crystal	system	theory	remark	energetically favoured charge state with E_F at the top of the GaN valence band [e]	stable charge state for the Fermi level at the GaN conduction band minimum [e]
interstitial O atom near the interface of Al2O3 with GaN(0001)	0.2 Å into the amorphous Al2O3 from interface 2, the N face, (000-1), of GaN against Al2O3, bonded to 3 Al at charge 0, bonded to 4 Al at charge -2	r2SCAN meta-GGA	one site in one model; shallow levels aren't counted; the defect moves or rebonds away from this site; its depth differs with its charge	0.00	-2
V_O–2H complex near the interface of SiO2 on the polar GaN faces	GaN(0001)/a-SiO2, Ga face, interface 1, distance 2.5 Å into a-SiO2	HSE06 hybrid DFT	one site in one model; shallow levels aren't counted; the passivant doesn't stay bonded at the defect; the defect moves or rebonds away from this site	4	0.00